First-principles data

crystal	space group	case	theory	result
orthorhombic CoNi2Pt3	Cmmm, orthorhombic	-	r²SCAN	electronic DOS in a window of about ±0.4 eV centered on the Fermi energy 0.961 states/eV per atom; spin polarization P close to the Fermi level -59.54 %; largest local spin magnetic moment μ_spin 2.155 μB
B1 zirconium nitride	-	calcium replacing zirconium, 1 in every 27 substituted	r²SCAN+SOC	electronic DOS in a window of about ±0.4 eV centered on the Fermi energy 0.293 states/eV per atom
rhombohedral HgO3Pb	R-3, rhombohedral	(11-20) surface, film 8.7 angstroms in thickness	HSE06	E_vac − E_CBM 6.3 eV
Fe5Co4	I4/mmm	(110) surface, 5.9 Å film	r²SCAN	E_vac − EF 4.9 eV